Calculated properties

1. Fe$_{2}$Pt$_{4}$Pd$_{3}$ intermetallic [C2/m], (100) surface, 8.2 Å thick film: PBEsol+DMFT maximum PM-phase persistent d-shell moment 3.046 μB, maximum equal-time d-shell moment 3.148 μB
2. K$_{2}$MnHgCl$_{6}$ (potassium manganese mercury chloride) [P$\bar{1}$], (110) surface, 10.8 Å thick film: PBEsol+DMFT (remark: not the ground state) maximum PM-phase persistent d-shell moment 4.870 μB, maximum equal-time d-shell moment 4.883 μB
3. CrRh7 [Fm-3m], neutral Rh vacancy (next to 2 Cr and 10 Rh), 32-atom cell: PBEsol+DMFT (remark: doubtful: differences from other cells or methods may come from unequal k-meshes, smearings or other settings) maximum PM-phase persistent d-shell moment 2.417 μB, maximum equal-time d-shell moment 3.064 μB
4. TiFeCoSn intermetallic [F$\bar{4}$3m]: PBEsol+DMFT maximum PM-phase persistent d-shell moment 0.850 μB, maximum equal-time d-shell moment 1.845 μB, quasiparticle mass enhancement 2.272
5. W$_{2}$MoVTe$_{8}$ (tungsten molybdenum vanadium telluride) [Pmm2], Nb substitutional on W (Nb$_{\mathrm{W}}$) (site 1 of 2), 1 out of 4: PBEsol+DMFT maximum PM-phase persistent d-shell moment 0.862 μB, maximum equal-time d-shell moment 2.050 μB
6. FeAlGe (iron aluminum germanide) [I4mm]: PBEsol+DMFT maximum PM-phase persistent d-shell moment 0.720 μB, maximum equal-time d-shell moment 1.765 μB
7. TiVRuSn intermetallic [F$\bar{4}$3m]: PBEsol+DMFT maximum PM-phase persistent d-shell moment 2.584 μB, maximum equal-time d-shell moment 2.942 μB
8. Fe$_{4}$CoGa intermetallic [Cm]: PBEsol+DMFT maximum PM-phase persistent d-shell moment 2.094 μB, maximum equal-time d-shell moment 2.494 μB
9. TiMoCN [P6$_{3}$mc], neutral N-site vacancy (V$_{\mathrm{N}}$), supercell size: 32 atoms: PBEsol+DMFT maximum PM-phase persistent d-shell moment 0.245 μB, maximum equal-time d-shell moment 1.735 μB
10. Sr$_{2}$RuZnO$_{6}$ (strontium ruthenium zinc oxide) [I4/m]: PBEsol+DMFT maximum PM-phase persistent d-shell moment 1.425 μB, maximum equal-time d-shell moment 2.100 μB
11. Mn2Fe5Al [I4/mmm], (100) surface, 3.9 Å film: PBEsol+DMFT maximum PM-phase persistent d-shell moment 2.296 μB, maximum equal-time d-shell moment 2.929 μB
12. Mn2Zn5, (001) film, about 10 Å thick ({11-23} on the underlying hexagonal axes): PBEsol+DMFT (remark: not the ground state) maximum PM-phase persistent d-shell moment 3.564 μB, maximum equal-time d-shell moment 3.660 μB
13. molybdenum(VI) dichloride dioxide, H substitutional on O (H$_{\mathrm{O}}$) (site 2 of 2) in a sheet, 1 out of 8: PBEsol+DMFT maximum PM-phase persistent d-shell moment 0.804 μB, maximum equal-time d-shell moment 1.714 μB
14. cesium manganese chloride [R3m]: PBEsol+DMFT maximum PM-phase persistent d-shell moment 4.845 μB, maximum equal-time d-shell moment 4.860 μB
15. FeGa2Al6 [P-62m]: PBEsol+DMFT maximum PM-phase persistent d-shell moment 0.350 μB, maximum equal-time d-shell moment 1.631 μB, quasiparticle mass enhancement 1.408
16. vanadyl molybdate [P4/n]: PBEsol+DMFT maximum PM-phase persistent d-shell moment 0.808 μB, maximum equal-time d-shell moment 1.591 μB
17. TiNiAg intermetallic [I4mm], Zn substitutional on Ni (Zn$_{\mathrm{Ni}}$), 1 out of 9: PBEsol+DMFT maximum PM-phase persistent d-shell moment 0.140 μB, maximum equal-time d-shell moment 1.663 μB
18. Mo$_{3}$VSe$_{3}$Te$_{5}$ [P3m1], neutral Se-site vacancy (v$_{\mathrm{Se}}$) (site 1 of 3), supercell size: 36 atoms: PBEsol+DMFT maximum PM-phase persistent d-shell moment 1.289 μB, maximum equal-time d-shell moment 2.199 μB
19. Co21Ga2B6 [Fm-3m]: PBEsol+DMFT maximum PM-phase persistent d-shell moment 0.648 μB, maximum equal-time d-shell moment 1.617 μB
20. Ti$_{2}$FeIr intermetallic [Fm$\bar{3}$m], (110) surface, 6.4 Å thick film: PBEsol+DMFT maximum PM-phase persistent d-shell moment 0.509 μB, maximum equal-time d-shell moment 1.834 μB, quasiparticle mass enhancement 1.352
21. Zr$_{3}$Fe$_{2}$Cu$_{2}$P$_{4}$ (zirconium iron copper phosphide) [P$\bar{3}$m1]: PBEsol+DMFT maximum PM-phase persistent d-shell moment 0.306 μB, maximum equal-time d-shell moment 1.740 μB
22. La$_{4}$MnOS$_{6}$ [P6$_{3}$mc], neutral S-site vacancy (V$_{\mathrm{S}}$) (5-fold site), supercell size: 24 atoms: PBEsol+DMFT (remark: not the ground state) maximum PM-phase persistent d-shell moment 4.756 μB, maximum equal-time d-shell moment 4.784 μB
23. iron distannide [Fmmm], As substitutional on Fe (As$_{\mathrm{Fe}}$), 1 out of 12: PBEsol+DMFT maximum PM-phase persistent d-shell moment 1.614 μB, maximum equal-time d-shell moment 2.231 μB
24. VWC$_{2}$ (vanadium tungsten carbide) [P4/mmm]: PBEsol+DMFT maximum PM-phase persistent d-shell moment 0.218 μB, maximum equal-time d-shell moment 1.789 μB, quasiparticle mass enhancement 1.195
25. Hf5CrN6 [P2/m]: PBEsol+DMFT maximum PM-phase persistent d-shell moment 1.972 μB, maximum equal-time d-shell moment 2.461 μB
26. Pd$_{6}$BBi$_{2}$(111) slab [Fm$\bar{3}$m], 4.8 Å thick film: PBEsol+DMFT maximum PM-phase persistent d-shell moment 0.012 μB, maximum equal-time d-shell moment 0.713 μB, quasiparticle mass enhancement 1.024
27. wolframite-type iron(II) molybdate [P2/c]: PBEsol+DMFT maximum PM-phase persistent d-shell moment 3.732 μB, maximum equal-time d-shell moment 3.777 μB
28. Pd6NiAu2Sn6 [P3m1], Ga substituting for Sn (site 4 of 6), 1 in 18: PBEsol+DMFT maximum PM-phase persistent d-shell moment 0.110 μB, maximum equal-time d-shell moment 0.987 μB
29. TaMnB$_{4}$ (tantalum manganese boride) [P6/mmm], neutral B-site vacancy (V$_{\mathrm{B}}$), supercell size: 48 atoms: PBEsol+DMFT maximum PM-phase persistent d-shell moment 2.175 μB, maximum equal-time d-shell moment 2.737 μB
30. CsNiC$_{2}$N$_{2}$Br [I4/mmm]: PBEsol+DMFT maximum PM-phase persistent d-shell moment 1.794 μB, maximum equal-time d-shell moment 1.866 μB
31. La$_{4}$Pd$_{3}$PtP$_{2}$As$_{2}$O$_{4}$ [Fmm2]: PBEsol+DMFT maximum PM-phase persistent d-shell moment 0.024 μB, maximum equal-time d-shell moment 0.793 μB, quasiparticle mass enhancement 1.015
32. Fe$_{3}$As (iron arsenide) [P6$_{3}$/mmc], (10$\bar{1}$0) surface, 4.3 Å thick film: PBEsol+DMFT maximum PM-phase persistent d-shell moment 2.274 μB, maximum equal-time d-shell moment 2.595 μB